ordered K0.25Li0.75MnF3 (Im-3)
functional: hybrid DFT (HSE06)
sizes of the largest moments within atomic spheres (Mn): 4.27 μB

Y3WO7 (C2221)
functional: hybrid DFT (HSE06)
sizes of the largest moments within atomic spheres (W): 0.43 μB